O interstitial near the o-Hf0.5Zr0.5O2(100)/a-Al2O3 interface, 4.1 Å inside a-Al2O3 from interface 1, Al coordination number 3 (q = 0) and 3 (q = -2) by HISS (remark: one site in one model; a metastable level in HSE06; its depth differs with its charge; the same calculation in HSE06 missed its lab check) -> transition level above valence band of orthorhombic Hf0.5Zr0.5O2 (-1/-2) 2.18 eV
Si_Hf substitutional defect near the interface of Hf0.5Zr0.5O2(100) in its orthorhombic phase on amorphous SiO2, 6.3 Å from interface 1 on the orthorhombic Hf0.5Zr0.5O2 side, site coordinated by 7 O by r²SCAN (remark: one site in one model; a metastable level in HSE06; the same calculation in HSE06 missed its lab check) -> transition level above valence band of orthorhombic Hf0.5Zr0.5O2 (+1/0) 0.29 eV, transition level above valence band of orthorhombic Hf0.5Zr0.5O2 (0/-1) 4.27 eV, transition level above valence band of orthorhombic Hf0.5Zr0.5O2 (-1/-2) 4.22 eV